Relaxed structures from a DFT study of interstitial O at the threading screw (c-type) dislocation in AlN (P63mc)

They can include metastable forms and reference structures, such as a clean host or a free molecule. Learned potentials proposed many of the starting structures, and made any amorphous part.

The defect in the dipole's cell (Al336N336O, charge +1, net moment 1 μB), relaxed in r2SCAN:
673
Lattice="17.0646 -18.8737 2.4891 20.2065 18.8737 -2.4891 0 0 9.9566" pbc="T T T"
N 26.647 11.679 -1.415
N 17.362 11.695 -1.315
N 15.799 14.39 -1.287
N 20.457 11.694 -1.196
N 23.555 11.691 -1.23
N 18.902 14.411 -1.088
Al 14.227 9.898 -1.013
N 22.01 14.4 -1.043
Al 26.671 9.882 -0.87
Al 15.798 7.227 -0.816
Al 17.345 9.895 -0.756
Al 15.778 12.573 -0.813
N 20.456 17.102 -0.792
Al 25.106 7.2 -0.741
Al 23.559 9.889 -0.685
Al 25.122 12.577 -0.671
Al 18.894 7.195 -0.639
Al 22.001 7.193 -0.612
Al 20.451 9.889 -0.645
Al 18.898 12.587 -0.613
Al 22.01 12.582 -0.567
Al 17.342 4.507 -0.548
Al 20.443 4.5 -0.456
Al 23.551 4.499 -0.505
Al 17.334 15.276 -0.491
Al 20.458 15.272 -0.381
Al 18.892 1.811 -0.222
Al 21.988 1.809 -0.206
N 4.912 4.507 -0.108
Al 23.487 -0.888 0.138
Al 1.797 0.884 0.087
Al 4.899 0.884 0.09
Al 35.936 0.878 0.117
N 30.943 1.721 0.108
N 7.98 4.619 0.098
Al 14.113 -0.921 0.203
Al 32.727 0.865 0.213
N 9.334 2.08 0.175
N 32.813 4.497 0.182
Al 26.522 -0.951 0.314
Al 7.942 0.93 0.251
Al 29.509 -1.348 0.411
N 9.6 7.215 0.406
Al 15.765 -3.58 0.498
Al 25.057 -3.608 0.538
Al 6.455 3.598 0.481
N 11.068 -4.505 0.602
N 11.159 4.51 0.592
N 11.159 9.91 0.552
N 29.742 -4.497 0.699
Al 11.063 1.503 0.675
N 29.661 4.523 0.672
Al 12.665 -3.529 0.827
Al 7.98 6.353 0.809
N 12.71 7.213 0.766
Al 26.6 -6.341 0.9
Al 31.285 3.612 0.874
Al 9.448 3.776 0.885
N 28.178 7.2 0.884
N 14.258 9.914 0.889
Al 28.058 -3.724 0.955
N 12.873 1.965 1.041
N 26.631 9.878 1.03
N 7.981 -4.489 1.057
N 31.287 -1.803 1.051
N 26.586 4.533 1.141
N 14.28 4.558 1.103
N 15.815 7.217 1.085
N 17.36 9.904 1.142
N 15.811 12.615 1.082
Al 11.133 -6.286 1.18
N 9.566 -1.738 1.223
Al 11.118 6.309 1.171
N 25.069 7.201 1.156
N 23.539 9.897 1.216
N 25.094 12.594 1.231
Al 9.574 -8.99 1.32
Al 29.729 -6.285 1.291
N 4.906 -4.479 1.35
N 28.053 1.891 1.31
Al 29.774 6.308 1.289
N 18.898 7.185 1.261
N 21.99 7.185 1.289
Al 12.673 9.005 1.325
N 20.45 9.893 1.255
N 18.913 12.603 1.287
N 22.003 12.599 1.333
N 17.343 4.476 1.351
N 20.438 4.474 1.445
N 23.531 4.48 1.394
N 17.386 15.308 1.403
Al 9.568 -3.618 1.512
N 6.435 -1.776 1.529
Al 28.221 8.992 1.472
Al 14.224 11.701 1.486
N 20.469 15.298 1.518
Al 8.02 -6.3 1.553
Al 31.271 -3.573 1.606
N 34.377 -1.744 1.642
N 15.766 1.75 1.586
N 25.065 1.777 1.613
Al 12.702 3.684 1.563
Al 28.164 3.726 1.649
Al 14.234 6.348 1.582
Al 15.785 9.011 1.63
N 3.357 -1.773 1.671
Al 29.642 1.072 1.72
N 18.877 1.77 1.68
N 21.983 1.771 1.696
Al 26.642 6.337 1.657
Al 25.1 8.995 1.726
Al 26.656 11.654 1.67
Al 17.33 6.299 1.821
Al 18.891 8.989 1.808
Al 21.999 8.99 1.843
Al 17.344 11.688 1.758
Al 23.558 11.684 1.849
Al 15.796 14.385 1.758
Al 6.474 -3.61 1.918
Al 15.768 3.608 1.921
Al 20.438 6.294 1.922
Al 23.544 6.3 1.872
Al 20.453 11.682 1.88
N 17.298 -0.929 1.997
N 20.417 -0.922 1.992
N 23.519 -0.924 2.039
N 1.801 0.922 1.987
N 4.904 0.929 1.995
N 35.956 0.93 2.013
Al 25.087 3.62 1.986
Al 18.912 14.369 1.993
Al 22.018 14.372 2.035
Al 3.365 -3.603 2.08
N 14.091 -0.976 2.123
N 29.311 -0.684 2.057
N 7.948 0.942 2.115
N 32.776 1 2.13
Al 18.877 3.602 2.084
Al 21.984 3.602 2.104
Al 7.89 -0.885 2.223
N 26.578 -0.909 2.185
Al 10.678 -0.718 2.201
Al 14.132 0.948 2.193
N 18.861 -14.38 2.329
N 18.869 -3.611 2.265
N 21.985 -3.612 2.288
Al 4.902 -0.911 2.337
Al 32.795 -0.906 2.287
Al 17.311 0.91 2.343
Al 26.584 0.927 2.296
Al 20.495 17.061 2.284
N 15.728 -14.387 2.417
N 20.429 -6.296 2.443
N 15.751 -3.618 2.393
N 25.102 -3.612 2.441
Al 1.812 -0.911 2.377
Al 35.971 -0.909 2.371
Al 20.423 0.91 2.381
Al 23.524 0.912 2.382
N 10.976 0.999 2.434
N 6.474 3.622 2.387
N 17.311 -11.694 2.511
N 20.424 -11.681 2.484
N 18.872 -8.992 2.52
N 17.318 -6.3 2.494
N 23.546 -6.299 2.544
N 23.523 -11.643 2.607
N 15.766 -9.004 2.631
N 21.981 -8.978 2.556
N 14.196 -11.682 2.685
N 25.104 -8.985 2.74
N 14.208 -6.341 2.692
N 12.638 -3.682 2.732
Al 15.737 -1.768 2.732
Al 18.86 -1.782 2.672
Al 21.964 -1.784 2.695
Al 3.359 1.781 2.674
N 9.554 3.698 2.744
N 31.359 3.825 2.73
N 8.026 6.329 2.709
N 26.66 -6.296 2.797
N 28.21 -3.595 2.821
Al 25.056 -1.782 2.818
Al 6.439 1.786 2.775
Al 34.447 1.777 2.778
Al 17.312 -15.299 2.87
Al 20.42 -15.296 2.854
N 12.642 -8.995 2.885
Al 20.424 -4.48 2.92
Al 14.197 -15.304 3.031
Al 18.876 -12.6 3.03
N 11.072 -11.681 2.994
Al 17.325 -4.48 2.97
Al 23.53 -4.483 3.01
Al 9.495 1.852 3.046
Al 4.91 4.486 2.967
Al 15.773 -12.6 3.129
Al 21.971 -12.586 3.08
Al 17.333 -9.901 3.143
Al 20.427 -9.889 3.108
Al 18.88 -7.186 3.073
Al 21.975 -7.178 3.103
N 11.085 -6.304 3.081
Al 28.211 -1.745 3.134
N 11.16 6.282 3.072
Al 23.517 -9.866 3.226
N 9.533 -8.991 3.218
Al 15.791 -7.205 3.194
N 29.788 -6.234 3.192
Al 14.242 -4.539 3.178
Al 31.568 2.093 3.205
Al 7.978 4.525 3.229
N 29.743 6.31 3.187
N 12.711 8.977 3.225
Al 14.233 -9.89 3.323
Al 25.078 -7.186 3.283
Al 26.628 -4.485 3.291
Al 12.727 -1.959 3.32
Al 32.947 4.599 3.258
Al 12.673 -12.578 3.374
N 9.427 -3.726 3.381
N 29.776 1.639 3.44
N 28.193 8.988 3.372
N 14.272 11.674 3.384
Al 26.636 -9.868 3.479
Al 12.681 -7.201 3.478
N 7.959 -6.331 3.454
N 31.363 -3.423 3.546
N 12.672 3.526 3.461
N 28.088 3.774 3.515
N 14.251 6.276 3.476
Al 9.566 7.195 3.476
N 15.811 8.979 3.529
Al 11.125 -9.89 3.623
Al 28.194 -7.166 3.595
N 26.606 6.335 3.556
N 25.081 8.994 3.627
Al 11.123 9.887 3.629
N 26.638 11.668 3.571
N 15.869 14.341 3.648
Al 11.104 -4.514 3.667
Al 11.075 4.5 3.689
Al 29.803 4.519 3.749
N 17.349 6.27 3.72
N 18.91 8.972 3.708
N 21.999 8.982 3.744
N 17.382 11.668 3.655
N 23.553 11.696 3.75
Al 9.57 -7.207 3.839
Al 29.753 -4.433 3.776
N 6.434 -3.577 3.828
N 10.967 -1.372 3.8
N 15.787 3.564 3.812
N 20.446 6.272 3.822
N 23.534 6.279 3.774
N 20.464 11.688 3.782
N 25.073 3.591 3.888
Al 12.663 7.192 3.856
N 18.928 14.391 3.894
N 22.021 14.401 3.937
N 3.35 -3.575 3.98
N 18.887 3.574 3.983
N 21.986 3.574 4.004
Al 28.221 7.204 3.956
Al 14.227 9.881 3.969
N 7.912 -0.867 4.07
N 14.126 0.867 4.108
Al 26.663 9.877 4.114
Al 7.973 -4.594 4.174
Al 9.293 -2.055 4.204
N 4.895 -0.876 4.236
N 32.993 -0.834 4.194
N 17.312 0.878 4.236
N 26.674 0.955 4.185
Al 28.146 2.039 4.175
Al 14.198 4.489 4.157
Al 15.776 7.191 4.162
Al 25.087 7.22 4.244
Al 17.345 9.873 4.221
Al 15.809 12.54 4.154
N 20.495 17.103 4.187
N 1.825 -0.878 4.275
N 36.033 -0.869 4.263
N 20.436 0.883 4.28
N 23.553 0.887 4.282
Al 12.459 1.768 4.267
Al 26.607 4.593 4.257
Al 18.885 7.185 4.338
Al 20.448 9.884 4.334
Al 23.552 9.896 4.297
Al 25.122 12.582 4.309
Al 4.91 -4.504 4.429
Al 17.313 4.494 4.427
Al 21.992 7.194 4.368
Al 18.906 12.572 4.369
Al 22.012 12.583 4.413
Al 20.431 4.497 4.523
Al 23.536 4.506 4.474
Al 17.365 15.254 4.481
N 15.805 -1.823 4.627
N 18.891 -1.809 4.571
N 21.999 -1.807 4.594
Al 31.507 -1.815 4.631
N 3.393 1.811 4.575
Al 15.708 1.804 4.605
Al 20.472 15.271 4.597
Al 6.444 -1.808 4.667
N 25.116 -1.807 4.715
Al 34.497 -1.816 4.69
N 6.526 1.81 4.677
Al 18.864 1.808 4.748
Al 25.111 1.825 4.701
N 34.533 1.827 4.674
N 17.316 -15.263 4.77
N 20.428 -15.263 4.754
N 20.441 -4.498 4.82
Al 3.369 -1.811 4.757
Al 21.989 1.809 4.772
N 14.204 -15.249 4.929
N 18.879 -12.58 4.931
N 17.332 -4.505 4.869
N 23.562 -4.501 4.912
O 30.342 -0.542 4.889
N 9.709 1.857 4.905
N 4.942 4.499 4.87
N 15.767 -12.572 5.029
N 21.987 -12.571 4.981
N 17.332 -9.896 5.043
N 20.436 -9.884 5.009
N 18.885 -7.195 4.973
N 21.994 -7.187 5.003
N 28.231 -1.9 5.045
N 31.765 2.11 5.016
N 23.543 -9.875 5.125
N 15.791 -7.223 5.092
N 14.267 -4.614 5.074
Al 17.345 -0.881 5.069
Al 20.436 -0.883 5.069
Al 23.541 -0.881 5.113
Al 1.845 0.883 5.07
Al 4.947 0.881 5.08
Al 36.052 0.875 5.114
Al 30.258 1.141 5.121
N 8.061 4.515 5.119
Al 17.326 -17.093 5.176
N 14.219 -9.864 5.22
N 25.108 -7.205 5.18
N 26.674 -4.539 5.177
N 12.914 -2.075 5.153
Al 14.305 -0.924 5.229
Al 8.137 0.923 5.181
N 32.922 4.623 5.158
N 12.677 -12.496 5.263
Al 18.887 -3.578 5.344
Al 26.694 -0.953 5.255
Al 33.062 0.891 5.252
Al 18.881 -14.395 5.407
N 26.67 -9.885 5.378
N 12.651 -7.204 5.38
Al 21.989 -3.581 5.364
N 9.611 7.194 5.373
Al 15.789 -14.389 5.497
N 11.094 -9.88 5.522
N 28.237 -7.199 5.491
Al 20.434 -6.278 5.522
Al 15.791 -3.594 5.458
Al 25.095 -3.592 5.525
Al 6.483 3.58 5.476
N 11.154 9.877 5.528
Al 17.34 -11.695 5.59
Al 20.429 -11.688 5.562
Al 18.886 -8.986 5.597
Al 21.977 -8.977 5.636
Al 17.343 -6.284 5.568
Al 23.535 -6.284 5.622
N 11.09 -4.504 5.567
N 11.182 4.503 5.583
Al 23.515 -11.671 5.694
Al 15.804 -8.994 5.712
N 9.539 -7.201 5.739
N 29.841 -4.504 5.665
Al 11.185 -1.496 5.652
N 29.784 4.477 5.654
Al 14.258 -11.65 5.766
Al 25.079 -8.99 5.817
Al 14.271 -6.346 5.785
Al 9.584 3.529 5.806
Al 8.02 6.293 5.78
N 12.707 7.192 5.752
Al 26.632 -6.307 5.871
Al 12.8 -3.771 5.861
Al 28.188 -3.596 5.865
Al 31.473 3.698 5.922
N 28.199 7.185 5.856
N 14.261 9.884 5.868
Al 12.685 -8.989 5.963
N 9.377 -1.961 6.016
N 14.27 4.488 6.039
N 26.648 9.89 6.013
Al 11.137 -11.665 6.079
Al 11.132 -6.301 6.146
N 7.97 -4.552 6.078
N 15.812 7.19 6.058
N 25.099 7.18 6.144
N 17.369 9.878 6.12
N 15.839 12.548 6.056
N 12.687 1.739 6.206
N 28.365 1.704 6.231
N 26.674 4.462 6.155
Al 11.115 6.285 6.162
Al 29.798 6.291 6.241
N 18.906 7.177 6.24
N 20.458 9.889 6.235
N 23.551 9.893 6.196
N 25.107 12.603 6.208
Al 9.576 -8.989 6.297
Al 29.738 -6.295 6.263
N 4.908 -4.472 6.329
N 17.347 4.477 6.33
N 22.003 7.178 6.269
Al 12.673 8.986 6.305
N 18.917 12.593 6.269
N 22.01 12.599 6.313
N 20.452 4.471 6.424
N 23.563 4.462 6.377
Al 28.232 8.987 6.446
N 17.363 15.289 6.386
Al 9.547 -3.679 6.539
N 31.568 -1.92 6.527
N 15.818 1.777 6.509
Al 12.682 3.62 6.494
Al 14.23 6.3 6.536
Al 14.23 11.669 6.456
N 20.467 15.299 6.496
Al 8.014 -6.34 6.557
N 34.516 -1.776 6.589
N 6.486 -1.746 6.563
N 25.159 1.738 6.607
N 18.899 1.772 6.65
Al 28.286 3.609 6.582
Al 26.681 6.301 6.634
Al 15.786 8.989 6.604
Al 26.68 11.682 6.647
Al 31.351 -3.74 6.665
N 3.381 -1.767 6.658
Al 29.988 -0.873 6.654
N 22.013 1.768 6.673
Al 25.118 8.99 6.704
Al 17.357 11.658 6.741
Al 17.335 6.296 6.8
Al 18.9 8.98 6.788
Al 22.008 8.986 6.821
Al 23.571 11.686 6.826
Al 15.818 14.292 6.771
Al 6.481 -3.603 6.898
N 29.685 1.095 6.91
Al 15.777 3.611 6.899
Al 20.447 6.29 6.901
Al 23.56 6.289 6.85
Al 20.46 11.68 6.86
N 17.343 -0.928 6.975
N 20.442 -0.922 6.969
N 23.552 -0.931 7.011
N 1.817 0.924 6.972
N 4.946 0.932 6.976
N 35.957 0.923 7.022
Al 25.127 3.588 6.963
Al 18.908 14.37 6.967
Al 22.022 14.376 7.013
N 17.361 -17.059 7.077
Al 3.373 -3.599 7.064
N 14.299 -0.939 7.094
N 8.156 0.979 7.101
Al 18.888 3.602 7.058
Al 22.002 3.598 7.082
N 18.884 -3.611 7.245
N 26.696 -0.997 7.161
Al 8.119 -0.943 7.17
Al 11.575 0.719 7.184
Al 14.362 0.889 7.204
N 32.802 0.908 7.151
N 18.888 -14.374 7.308
N 21.994 -3.614 7.264
Al 4.942 -0.907 7.322
Al 33.013 -0.928 7.28
Al 17.351 0.913 7.317
Al 26.694 0.857 7.269
Al 20.478 17.062 7.267
N 15.779 -14.36 7.396
N 20.435 -6.299 7.422
N 15.773 -3.62 7.365
N 25.105 -3.631 7.423
N 11.272 -0.998 7.416
Al 1.835 -0.909 7.362
Al 36.021 -0.918 7.37
Al 20.445 0.91 7.356
Al 23.558 0.904 7.353
N 6.495 3.619 7.371
N 17.328 -11.683 7.491
N 20.439 -11.684 7.464
N 18.881 -8.991 7.499
N 21.989 -8.989 7.535
N 17.328 -6.301 7.47
N 23.547 -6.308 7.522
N 23.548 -11.678 7.59
N 15.778 -8.989 7.612
N 14.23 -11.639 7.666
N 25.103 -9.006 7.715
N 14.225 -6.325 7.686
N 12.694 -3.697 7.72
Al 18.886 -1.782 7.654
Al 21.981 -1.786 7.67
Al 3.378 1.783 7.65
Al 6.509 1.77 7.711
N 9.611 3.684 7.711
N 8.038 6.339 7.672
Al 20.444 -15.295 7.832
N 26.651 -6.345 7.763
N 28.216 -3.713 7.753
Al 15.808 -1.784 7.754
Al 25.07 -1.796 7.778
Al 34.379 1.769 7.786
N 31.292 3.601 7.826
Al 17.344 -15.292 7.851
N 12.648 -8.982 7.864
Al 17.337 -4.484 7.946
Al 20.431 -4.483 7.898
Al 4.919 4.478 7.949
Al 14.254 -15.279 7.991
Al 18.887 -12.597 8.011
N 11.095 -11.663 7.981
N 11.089 -6.279 8.047
Al 23.526 -4.492 7.99
Al 12.754 -1.851 8.024
Al 31.103 1.766 8.047
Al 15.79 -12.584 8.108
Al 21.984 -12.596 8.062
Al 17.34 -9.895 8.124
Al 20.432 -9.892 8.088
Al 18.885 -7.187 8.052
Al 21.977 -7.187 8.081
N 11.163 6.304 8.063
N 29.734 6.268 8.144
Al 23.524 -9.891 8.203
N 9.539 -8.975 8.198
Al 15.802 -7.197 8.183
N 29.77 -6.319 8.164
Al 14.27 -4.522 8.206
Al 26.613 -4.546 8.237
Al 28.073 -1.948 8.212
Al 8.005 4.539 8.158
N 12.712 8.992 8.204
Al 14.245 -9.867 8.307
Al 25.069 -7.21 8.258
Al 9.522 1.962 8.299
Al 32.893 4.484 8.255
N 28.197 8.975 8.346
Al 12.716 -12.525 8.365
N 9.578 -3.523 8.437
N 12.823 3.727 8.363
N 14.29 6.333 8.437
N 14.259 11.691 8.358
Al 26.632 -9.894 8.456
Al 12.684 -7.189 8.452
N 7.998 -6.275 8.451
N 31.374 -3.77 8.532
N 29.809 -1.156 8.516
N 28.176 3.524 8.479
N 26.643 6.278 8.528
Al 9.567 7.2 8.46
N 15.817 9.004 8.505
Al 11.129 -9.877 8.604
Al 28.176 -7.21 8.574
Al 11.146 4.516 8.649
N 25.096 8.981 8.601
Al 11.121 9.889 8.609
Al 11.174 -4.497 8.665
Al 29.778 4.504 8.745
N 17.36 6.283 8.702
N 23.547 6.269 8.749
N 18.909 8.983 8.689
N 22.003 8.981 8.721
Al 9.586 -7.189 8.83
Al 29.711 -4.552 8.762
N 6.462 -3.562 8.789
N 11.283 1.374 8.781
N 15.817 3.579 8.808
N 20.453 6.275 8.8
Al 12.679 7.211 8.822
N 25.092 3.556 8.858
Al 28.228 7.195 8.941
N 3.362 -3.573 8.962
Al 31.446 -1.981 9.043
N 18.904 3.575 8.958
N 21.997 3.572 8.98
Al 8.052 -4.486 9.132
N 8.125 -0.864 9.085
N 32.934 -0.888 9.146
N 14.342 0.869 9.051
Al 9.793 -1.763 9.241
N 4.94 -0.875 9.214
N 26.65 0.837 9.156
N 17.362 0.878 9.216
N 23.538 0.872 9.249
Al 12.959 2.058 9.186
Al 26.643 4.531 9.212
Al 14.278 4.598 9.155
N 1.82 -0.881 9.259
N 35.986 -0.887 9.267
N 20.445 0.88 9.255
Al 4.937 -4.493 9.404
N 3.347 1.81 9.549
Al 28.042 1.954 9.46
Al 6.544 -1.801 9.583
N 18.857 -1.81 9.554
N 21.96 -1.815 9.569
N 6.44 1.827 9.606
Al 15.811 1.811 9.646
N 20.436 -15.262 9.732
Al 3.39 -1.807 9.728
N 15.723 -1.809 9.655
N 25.023 -1.833 9.669
Al 34.431 -1.824 9.702
Al 25.086 1.804 9.673
N 34.311 1.795 9.684
N 17.316 -15.265 9.751
N 17.303 -4.501 9.849
N 20.421 -4.501 9.799
N 14.189 -15.274 9.896
N 18.875 -12.58 9.91
N 23.529 -4.515 9.89
N 12.542 -1.857 9.882
N 15.757 -12.582 10.009
N 21.989 -12.577 9.962
N 17.319 -9.893 10.024
N 20.43 -9.887 9.988
N 18.87 -7.194 9.953
N 21.981 -7.193 9.981
N 27.889 -2.098 10.027
Al 20.409 -0.885 10.049
N 23.536 -9.881 10.1
N 15.761 -7.202 10.079
N 26.6 -4.609 10.135
N 14.187 -4.518 10.097
Al 17.303 -0.879 10.059
Al 17.321 -17.092 10.161
N 14.203 -9.884 10.206
N 25.085 -7.228 10.157
N 12.648 -12.576 10.264
N 12.635 -7.201 10.35
Al 18.867 -3.58 10.323
Al 21.966 -3.585 10.344
Al 18.879 -14.397 10.385
N 26.665 -9.885 10.358
Al 15.769 -14.402 10.47
Al 20.427 -11.691 10.54
N 11.089 -9.896 10.503
N 28.22 -7.204 10.477
Al 20.423 -6.28 10.5
Al 17.329 -11.697 10.568
Al 18.878 -8.987 10.577
Al 21.971 -8.981 10.612
Al 17.327 -6.281 10.551
Al 23.521 -6.293 10.6
Al 14.234 -11.685 10.747
Al 23.518 -11.674 10.664
Al 15.784 -8.991 10.692
N 9.542 -7.197 10.726
Al 25.07 -9.001 10.796
Al 14.227 -6.296 10.758
Al 12.677 -8.988 10.942
Al 11.124 -11.688 11.052
N 17.286 -17.069 12.059
